Calculated properties

monoclinic HfO$_2$ (space group No. 14), Ba-for-Hf substitution paired with a Ta-for-Hf substitution, total magnetic moment 1 μB for q = 0 and 0 μB for q = -1, metastable configuration at q = -1 by DD-r2SCAN (remark: one charge is never the lowest (negative U)) -> mass-weighted displacement ΔQ between the charge states (0/-1) 4.99 amu^½ Å, largest displacement of an atom between the charge states (0/-1) 0.31 Å
gaseous SiF(NHMe), name: fluoro(methylamido)silicon by G0W0@ωB97X-D3(BJ)//ωB97X-D3(BJ) (remark: not checked against measurements) -> binding energy of occupied level 10 (counted from the highest, with levels of like energy grouped) 22.4 eV, binding energy of occupied level 11 (counted from the highest, with levels of like energy grouped) 27.8 eV, binding energy of occupied level 12 (counted from the highest, with levels of like energy grouped) 36.5 eV
the transition state of the gas-phase reaction MoCp2 + SiH(OSiH3)3 → MoH(Si(OSiH3)3)Cp2, triplet path; second reactant: a molecular model of a hydride; surface modeled: silica by ωB97X-D3(BJ) -> H-Si distance (breaking bond) 1.51 Å, H-Si Mayer bond order (breaking bond) 0.74, Mo-H distance (forming bond) 2.12 Å, Mo-H Mayer bond order (forming bond) 0.19, Mo-Si distance (forming bond) 2.89 Å, Mo-Si Mayer bond order (forming bond) 0.35
decomposition of surface-bound CO to atomic C and O on the aluminum-terminated (10$\bar{1}$1) facet of Ni$_2$Al$_3$ by harmonic transition-state theory on rev-vdW-DF2 (remark: this method missed its lab check on barriers) -> log10 of the forward rate constant in s⁻¹ (200 °C) 7.4, log10 of the forward rate constant in s⁻¹ (300 °C) 8.4, log10 of the forward rate constant in s⁻¹ (400 °C) 9.1, log10 of the backward rate constant in s⁻¹ (300 °C, per site at unit coverages) -12.9, log10 of the reaction probability per collision from the gas (300 °C) 0.0
amorphous mixed oxide of indium, gallium and zinc in the atomic proportions 4:2:3, Zn atom (neighbours O at 1.93, 2.03, 2.31 and 2.31 Å; H at 1.61 Å; nearest metal In at 3.16 Å; 1.61 Å from the defect) at an O vacancy with one H 3.5 Å away (charge -1; as H on metal; the missing O was bonded to 3 In and 1 Zn; the metals nearest to the vacant site are In at 1.9 Å, In at 2.2 Å, In at 2.2 Å, In at 2.4 Å and Zn at 2.9 Å) by r2SCAN (remark: such values missed their lab check; a learned potential made the glass; it may ionize in a larger cell; metals trap two of the electrons, and in HSE06 such forms are almost never as stable as charge +1) -> quadrupole coupling C_Q of ⁶⁷Zn 25.6 MHz, field-gradient asymmetry η 0.23
reaction Mo(PhEt)2* → Mo(cyclo[C(CHCH3)CHCHCHCHCH])(PhEt)* + H* on Mo(321) precovered with 7.8 O per nm², 1.67 nm² cell, PhEt: ethylbenzene by harmonic transition-state theory on r2SCAN+rVV10//rev-vdW-DF2 (remark: the same calculation in rev-vdW-DF2 missed its lab check on clean surfaces' barriers; a pose with a barely broken bond is lower; an adsorbate's ring lies on the surface, and has nearly left its metal; an adsorbed state may be short-lived; may be too fast, as any rise to the separated fragments isn't counted) -> log10 of the forward rate constant in s⁻¹ (200 °C) 7.9, log10 of the forward rate constant in s⁻¹ (300 °C) 8.7, log10 of the forward rate constant in s⁻¹ (400 °C) 9.2
wet-chemical oxidation by aqueous H$_2$SO$_5$ of the Si-Si bond of Si(OH)F-Si on a Si(100)-like edge of a 10-atom Si cage cluster passivated with H, +3 explicit H2O, [preassociated etchant] = 1 M, stepwise oxidation by B3LYP-D4/C-PCM (remark: this method missed its lab check; a lower path may exist) -> Gibbs energy rise at 25 °C (between the two points that set ωB97M-V's barrier) 61.4 kJ/mol
wet-etch step in which aqueous OH⁻ and N(CH$_3$)$_4$⁺ together break the Si-Ge bond of the SiGe model Si(GeH$_3$)$_3$-GeH$_3$, with 3 extra water molecules treated explicitly, 1 mol L⁻¹ preassembled etchant, via an associative pathway by ωB97M-V/SMD//B3LYP-D4 (remark: this method missed its lab check; no saddle was found, so a constrained structure stands in for it) -> Gibbs energy of the second transition state relative to the separated reactants (Si-Ge breaks, 25 °C) 40.5 kJ/mol
gas-phase proton-transfer reaction ZrClI$_3$ + HI → ZrI$_4$ + HCl by transition-state theory with Eckart tunneling on ωB97M-V//ωB97X-D3(BJ) (remark: this method missed its lab check on rates) -> log10 of the reaction probability per collision (100 °C, high-pressure limit) -10.4, log10 of the reaction probability per collision (200 °C, high-pressure limit) -9.0, log10 of the reaction probability per collision (300 °C, high-pressure limit) -8.1, log10 of the reaction probability per collision (400 °C, high-pressure limit) -7.5
clean Co(0001), O atom (in CO; bonded to C) of the adsorbed product of the step Mo(CO)6 → Mo(CO)5* + CO*, surface coverage 1.19 nm⁻² by r2SCAN+rVV10 (remark: the product may have lower forms) -> bond length O-C 1.18 Å, height above the adsorbate-free surface's top heavy atom 2.6 Å
HCl-mediated splitting of the Zr–O bond in the Zr(OSiH$_3$)$_2$(OH)-OSiH$_3$ cluster model of zirconium silicate in aqueous media, explicit solvation by 3 further H2O, 1 mol/L etchant with its constituents already together, a pathway other than the lowest identified, initiated by coordination of the new group to the metal by ωB97M-V/SMD//B3LYP-D4 (remark: this method missed its lab check; the metal has fewer neighbors than in many solids, so may react far more easily than its film; the metal may hold too few waters; ωB97M-V's barriers on metals are below measured ones; forms with a further bridge, which can be much lower, were left out) -> Gibbs energy barrier at 25 °C (largest rise from the reactants or any minimum reached first) 97.0 kJ/mol
gas-phase dissociative ionization e⁻ + Cr(CO)4(NMe3) → Cr(CO)4⁺ + NMe3 + 2 e⁻ by PBE0-D3(BJ)//ωB97X-D3(BJ) (remark: not checked against measurements; a ground state's spin is unsure) -> thermochemical threshold energy at 0 K 8.39 eV
amorphous Ga-Zn oxide (Ga:Zn = 5:1), O atom (bonded to 1 Ga and 2 Zn; 2.66 Å from the defect) at interstitial H (charge -1; as H on metal; nearest metals Ga at 1.6 Å, Zn at 2.2 Å, Zn at 2.8 Å, Ga at 2.9 Å and Ga at 3.0 Å) by HSE06 on r2SCAN geometries (remark: such values missed their lab check; a learned potential made the glass; usually not the lowest form at this charge) -> quadrupole coupling C_Q of ¹⁷O 5.77 MHz
a-Ta$_2$O$_5$ surface, OH coverage 4.7 nm⁻², reaction O-Zr(NMe2)3* + H2O → O-Zr(NMe2)2(OH)* + HNMe2 (co-reactant's ligand exchange; following O-H* + Zr(NMe2)4 → O-Zr(NMe2)3* + HNMe2; the grafted Zr is bonded to two O and one OH of the surface), 1.27 nm² simulation cell by ωB97M-V//r2SCAN+rVV10 (remark: not checked against measurements; one patch of a glass that a learned potential made; the reference surface relaxed to a lower form; the starting fragment isn't quite the equation's) -> adsorption energy before reaction (negative if bound) -0.72 eV, reaction energy (from the separated reactants to the separated products, at the best site found) -0.64 eV
metathesis reaction RhCl3 + GeH4 → RhHCl2 + GeH3Cl in the gas phase by transition-state theory with Eckart tunneling on ωB97M-V//ωB97X-D3(BJ) (remark: not checked against measurements; in ωB97M-V at 300 °C it's limited by collisions, so only an upper bound; a ground state's spin is unsure; needs a change of spin, so may be far slower; another path, which needs no crossing of spins, may set the rate; overstated, as the saddle lies below the reactants) -> log10 of the rate constant in cm³ molecule⁻¹ s⁻¹ (100 °C, triplet path, high-pressure limit) -9.5, log10 of the rate constant in cm³ molecule⁻¹ s⁻¹ (200 °C, triplet path, high-pressure limit) -9.5, log10 of the rate constant in cm³ molecule⁻¹ s⁻¹ (300 °C, triplet path, high-pressure limit) -9.6, log10 of the rate constant in cm³ molecule⁻¹ s⁻¹ (400 °C, triplet path, high-pressure limit) -9.8
the reaction HCHO* → HCO* + H* on Ru(0001) precovered with 2.5 acac per nm², 1.59 nm² cell, acac: acetylacetonate by r2SCAN+rVV10//rev-vdW-DF2 (remark: not checked against measurements; an adsorbed state may be short-lived) -> reaction energy (each species adsorbed separately) -0.43 eV
α-Al$_2$O$_3$ (0001) (hydroxylated, bridging OH: 15.3 nm⁻²), C atom (in C8H17Cu2N2; bonded to 2 N and C) of the adsorbed product of the step O-H* + [Cu(iPr-amd)]2 → O-Cu2(iPr-amd)* + HiPr-amd (iPr-amd = N,N'-diisopropylacetamidinato), surface coverage 0.73 nm⁻² by r2SCAN on r2SCAN+rVV10 geometries (remark: the product may have lower forms) -> Bader charge of C (ground state) 1.21 e
the reactant complex of the gas-phase ligand exchange Ti(N(CH3)2)4 + BCl3 → Ti(N(CH3)2)3Cl + BCl2N(CH3)2, singlet by ωB97X-D3(BJ) -> entropy at 298 K and 1 bar relative to the separated reactants -214.5 J/(mol K), Ti-Cl distance (additional bond between the two reactants) 2.86 Å, Ti-Cl Mayer bond order (additional bond between the two reactants) 0.25, total Hirshfeld charge on the first reactant's atoms 0.17 e
Si$_2$H$_6$* dissociation into SiH$_3$SiH$_2$* and H* on Si-terminated NbSi$_2$(10$\bar{1}$2) with 5.2 preadsorbed I atoms per nm², periodic surface cell of 1.53 square nanometres by harmonic transition-state theory on RPBE//rev-vdW-DF2 (remark: the layer rearranges into a higher form than its reference, and a lower one may exist; no saddle, as the path falls straight to the products) -> log10 of the backward rate constant in s⁻¹ (300 °C, per site at unit coverages) 6.8
a-InGaZnO$_4$ model prepared by cooling at 270 K/ps, O atom (bonded to 1 In, 1 Ga and 1 Zn; 3.41 Å from the defect) at interstitial H (charge +1; as a hydroxyl; nearest metals Zn at 2.6 Å, In at 2.6 Å, In at 2.7 Å, Zn at 2.9 Å and Ga at 3.2 Å) by LAK on r2SCAN geometries (remark: such values missed their lab check; a learned potential made the glass; includes a lasting rearrangement of the glass) -> quadrupole coupling C_Q of ¹⁷O 3.69 MHz
Al at the coincidence interface of Rh(111) with β-Si3N4(0001), one solute atom per 1.56 nm², matched at 25:3 surface cells, rotated by 30°, Si3N4 strained by 2% and 2% by PBEsol (remark: the same calculation in r2SCAN missed its lab check; an idealized interface, with no sites tried inside the Si3N4; the fracture surfaces are metastable; includes a transfer of charge that parted faces wouldn't have) -> Rice-Wang change in the work of separation per solute atom (negative if embrittling) (solute on the Si3N4 fracture surface) 0.56 eV
ordered GeSe$_{0.75}$S$_{0.25}$ (space group No. 2), Ru-for-Ge substitution, ordered alloy, 2i site coordinated by 1 S and 2 Se, mean distance 2.53 Å by r2SCAN+rVV10 with HSE06 band edges (remark: less sure for a partly filled d or f shell; a charge may not be stable) -> transition level above valence band (0/-1) 0.96 eV, transition level below conduction band (0/-1) 0.49 eV, transition level above valence band (-1/-2) 1.13 eV, transition level below conduction band (-1/-2) 0.32 eV
TiO$_2$ (space group No. 136), rutile type, tensile loading in the [100] direction, transverse and shear stresses relaxed by PBEsol (remark: past the first instability in r2SCAN) -> true tensile stress (at 2.5% tensile strain) 3.60 GPa, true tensile stress (at 5% tensile strain) 7.60 GPa, true tensile stress (at 7.5% tensile strain) 11.9 GPa, true tensile stress (at 10% tensile strain) 16.0 GPa, true tensile stress (at 12.5% tensile strain) 20.0 GPa, true tensile stress (at 15% tensile strain) 23.4 GPa
gaseous BBr3(thf), name: tribromo(tetrahydrofuran)boron by G0W0@ωB97X-D3(BJ)//ωB97X-D3(BJ) -> binding energy of occupied level 7 (counted from the highest, with levels of like energy grouped) 13.1 eV, binding energy of occupied level 8 (counted from the highest, with levels of like energy grouped) 13.5 eV, binding energy of occupied level 9 (counted from the highest, with levels of like energy grouped) 13.8 eV, binding energy of occupied level 10 (counted from the highest, with levels of like energy grouped) 14.1 eV, binding energy of occupied level 11 (counted from the highest, with levels of like energy grouped) 14.4 eV, binding energy of occupied level 12 (counted from the highest, with levels of like energy grouped) 15.6 eV
MgAl$_2$O$_4$ (space group No. 227), spinel, (111)[$\bar{1}$$\bar{1}$2] shear, all other stress components relaxed by RPBE -> true shear stress (at 1.4% shear strain) 0.97 GPa, true shear stress (at 3.5% shear strain) 2.50 GPa, true shear stress (at 7% shear strain) 5.17 GPa, true shear stress (at 10.5% shear strain) 7.90 GPa, true shear stress (at 14% shear strain) 10.5 GPa, true shear stress (at 17.5% shear strain) 13.0 GPa
gaseous SiMe3(SMe), name: (methanethiolato)trimethylsilane by G0W0@ωB97X-D3(BJ)//ωB97X-D3(BJ) (remark: not checked against measurements) -> binding energy of occupied level 11 (counted from the highest, with levels of like energy grouped) 20.2 eV, binding energy of occupied level 12 (counted from the highest, with levels of like energy grouped) 22.2 eV, binding energy of occupied level 13 (counted from the highest, with levels of like energy grouped) 23.0 eV, binding energy of occupied level 14 (counted from the highest, with levels of like energy grouped) 24.0 eV
monoclinic ZrO2 (space group P21/c), Cd on Zr's site, net spin 2 μB at charge +2 and 1 μB at charge +1 by r2SCAN (remark: the same atoms are lower as another defect; one charge would lose its carrier to a band; depends on the cell's size) -> mass-weighted displacement ΔQ between the charge states (+2/+1) 0.60 amu^½ Å, largest displacement of an atom between the charge states (+2/+1) 0.04 Å
a-Si$_3$N$_4$ surface at coverages of 4.3 nm⁻² for NH$_2$ and 4.3 nm⁻² for NH, etch step (*N)3Si(NH2) + HF(g) + H2O(g) → (*N)2SiF(NH2) + *NH + H2O(g) (HF breaking the Si-N back bond, with H2O as the proton's relay), initial coordination shell of the reacting Si: 4 N at 1.72, 1.75, 1.77 and 1.77 Å, scissile bond 1.77 Å, supercell area 1.16 nm² by HSE06-D3(BJ)//r2SCAN+rVV10 (remark: not checked against measurements; a proton is already shared or passed in the adsorbed state; one patch of a glass that a learned potential made; one site of one small amorphous model; the surface is metastable, as it has a lower form) -> co-adsorption energy of both molecules before reaction (negative if bound) -1.54 eV
Si(100)-2×1 surface saturated with H–Si–Si–OH dimers, all oriented the same way within a row, I atom (bonded to Ti; one of 4 alike) of intact adsorbed TiI4, surface coverage 0.85 nm⁻² by r2SCAN ΔSCF on r2SCAN+rVV10 geometries (remark: not checked against measurements; the surface is metastable, as it has a lower form) -> initial-state part of the I 3d5/2 shift (relative to I bonded to Ti in gaseous titanium tetraiodide) -0.81 eV
amorphous mixed oxide of indium, gallium and zinc in the atomic proportions 1:1:4, Zn atom (bonded to 4 O; to 5 O without the defect; 2.45 Å from the defect) at an O vacancy with one H 4.2 Å away (charge -1; as H on metal; the missing O was bonded to 1 In and 3 Zn; the metals nearest to the vacant site are Ga at 1.5 Å, In at 1.8 Å, Zn at 2.5 Å, Zn at 2.6 Å and Zn at 3.3 Å) by r2SCAN (remark: not checked against measurements; a learned potential made the glass; metals trap two of the electrons, and in HSE06 such forms are almost never as stable as charge +1; without the cell's charged background, about 0.2 eV higher per unit of positive charge; with the core hole its sign may differ) -> initial-state Zn 1s binding-energy shift (relative to its element's mean in the defect-free film) 0.07 eV, initial-state Zn 1s binding-energy shift (relative to the same atom without the defect) 0.36 eV
WC (space group No. 187), WC-type phase, hydrostatically compressed to 4 GPa, then sheared along [1$\bar{1}$00] on (0001), other stresses kept at their preload values, stress and strain measured from the preloaded state by RPBE -> true shear stress (at 15.6% shear strain) 34.4 GPa, true shear stress (at 17.5% shear strain) 33.5 GPa, true shear stress (at 21% shear strain) 30.0 GPa
oxygen-doped 2H-MoSe$_2$ (P63/mmc) at a doping level of 3.2×10²⁰ atoms/cm³ (1% Se-site substitution), bulk, supercell model with neutral dopants, fixed undoped r2SCAN+rVV10 lattice, Wyckoff site symmetry 3m by r2SCAN+rVV10 (remark: not checked against measurements) -> mean nearest-neighbor distance of O 2.066 Å, displacement of O from the lattice site 0.69 Å, mean nearest-neighbor distance of the replaced atom in the undoped host 2.530 Å